A silver substitutional in diamond cubic Si in Fd-3m, cubic (charge -1, spin 1, about C3v symmetry, nucleus: Si with 4 Si at 2.35 to 2.36 Å, 3.85 Å from the atom with the most spin, mean of 6 alike) was studied in r²SCAN on HSE06 geometries (remark: the ground state is unsure), where its net spin on the atom (in its Voronoi cell) equals 0.035 electrons.